When a missing oxygen atom near the interface of o-HfO<sub>2</sub>(100) on a-SiO<sub>2</sub> (within orthorhombic-phase HfO<sub>2</sub> at a distance of 0.7 Å from interface 1) is calculated with TASK (remark: one site in one model; the same calculation in HSE06 missed its lab check), the transition level above valence band of orthorhombic HfO2 (+1/0) is 4.51 eV.
When a missing oxygen atom near the interface of o-HfO<sub>2</sub>(100) on a-Al<sub>2</sub>O<sub>3</sub> (layer: amorphous Al<sub>2</sub>O<sub>3</sub>, distance from interface 2: 1.0 Å, bonded atoms: 2 Al + 1 Hf) is calculated with TASK (remark: one site in one model; the same calculation in HSE06 missed its lab check), the transition level above valence band of orthorhombic HfO2 (+1/0) is 3.40 eV.